First-principles data

Ca3Ni4Zn4 intermetallic (I-43m) by r2SCAN → states at the Fermi level 0.74 per eV per atom
Ba5AlRh2O11 (Pnma) by r2SCAN → theoretical least direct gap 0.14 eV